DFT results

crystal  functional  remark  Mo–C distance in the transition state, breaking bond [Å]  C–H distance in the transition state, forming bond [Å]  magnitude of the imaginary frequency at the transition state in the rigid-slab approximation [cm-1]  net charge on the adsorbate at the saddle point (Bader partitioning) [e]  zero-point energy contribution to the forward activation barrier [eV]
reaction Mo((CH3)3CN)2(CH3)Cl* + H* → Mo((CH3)3CN)2Cl* + CH4* on Mo(110)  rev-vdW-DF2  further bonds break past the saddle  2.33  1.44  891  -2.04  0.03